DFT results

## Al5Co6Ti (Cmmm), (010) surface plane, 6.0 Å slab
SOGGA results
remark: doubtful: it includes the strain energy of another functional's geometry
γ_surf: 2.50 J/m2

## Co2PtRh (I-4m2), (100) surface plane, 7.4 Å slab
HISS results
remark: doubtful: it includes the strain energy of another functional's geometry
γ_surf: 1.54 J/m2

## Al2CS (I-42d), (110) surface plane, 10.6 Å slab
HISS results
remark: doubtful: it includes the strain energy of another functional's geometry
γ_surf: 1.69 J/m2

## Cu2ZnZr (Fm-3m), (110) surface plane, 4.3 Å slab
HSE06 results
remark: doubtful: it includes the strain energy of another functional's geometry
γ_surf: 1.54 J/m2

## BrIKRb (P4/mmm), (110) surface plane, 10.4 Å slab
r²SCAN results
γ_surf: 0.11 J/m2

## CsCl-type CaHg (Pm-3m), (110) surface, 15.8 Å film
r²SCAN results
γ_surf: 0.64 J/m2

## Mg2PtPd3 (Cmmm), (010) surface, 12.1 Å film
HSEsol results
remark: doubtful: it includes the strain energy of another functional's geometry
γ_surf: 1.48 J/m2

## H4K2Pt (P42/mnm), (100) surface plane, 5.6 Å slab
r²SCAN results
γ_surf: 0.24 J/m2

## TiWO3 (C2/m), (100) surface, 15.6 Å film
HSE06 results
remark: doubtful: it includes the strain energy of another functional's geometry
γ_surf: 1.09 J/m2

## MgTiNi (P4/nmm), (100) surface, 6.0 Å film
EAM (force field) results
γ_surf: 1.14 J/m2

## Bi2OSc4 (I4/mmm), (100) surface plane, 4.3 Å slab
HISS results
remark: doubtful: it includes the strain energy of another functional's geometry
γ_surf: 0.87 J/m2

## TiPd7Cu4 (P-3m1), (10-10) surface, 7.4 Å film
r²SCAN+SOC results
remark: doubtful: it includes the strain energy of another functional's geometry
γ_surf: 1.63 J/m2

## BrN3Pb (Pnma), (010) surface plane, 4.2 Å slab
WC results
remark: doubtful: it includes the strain energy of another functional's geometry
γ_surf: 0.13 J/m2

## Cu2Ni (P-3m1), (10-10) surface plane, 10.8 Å slab
LDA results
remark: doubtful: it includes the strain energy of another functional's geometry
γ_surf: 2.35 J/m2

## InRuSc (P-62m), (10-10) surface plane, 4.4 Å slab
r²SCAN results
γ_surf: 1.35 J/m2

## Zr3GeO (Cmcm), (100) surface, 5.3 Å film
SevenNet-0 (machine-learned potential) results
γ_surf: 1.55 J/m2

## CaNi2O5 (Pmmn), (100) surface plane, 8.9 Å slab
PET-OMat-S (machine-learned potential) results
γ_surf: 0.74 J/m2

## Pt3Rb2S4 (Fmmm), (110) surface plane, 5.5 Å slab
HISS+SOC results
remark: doubtful: it includes the strain energy of another functional's geometry
γ_surf: 0.84 J/m2

## CuOSSc (P4/nmm), (100) surface plane, 7.2 Å slab
r²SCAN+D3(BJ)-ATM results
remark: doubtful: the cells may differ in a second way, such as a distortion that only some of them made, so their differences needn't come from the stated change
γ_surf: 1.01 J/m2

## Pd4W (I4/m), (001) surface plane, 3.8 Å slab
WC results
remark: doubtful: it includes the strain energy of another functional's geometry
γ_surf: 2.33 J/m2

## Ba2SnZn (P21/m), (010) surface plane, 12.0 Å slab
PBEsol results
γ_surf: 0.59 J/m2

## BiInS2 (C2/m), (010) surface plane, 5.6 Å slab
LDA results
remark: doubtful: it includes the strain energy of another functional's geometry
γ_surf: 0.52 J/m2

## Ba2Pt4InSn (P-3m1), (10-10) surface, 4.0 Å film
r²SCAN+SOC results
γ_surf: 1.11 J/m2

## BeN2OSr3 (P4/mmm), (110) surface plane, 5.3 Å slab
r²SCAN+rVV10 results
γ_surf: 0.71 J/m2